First-principles data

- amorphous form of InGaZnO4, Zn atom (bonded to 4 O at 1.95 to 2.03 Å), quenched sample no. 1, free of defects: LAK on r²SCAN geometries (remark: such values missed their lab check; a learned potential made the glass) ⁶⁷Zn C_Q 24.5 MHz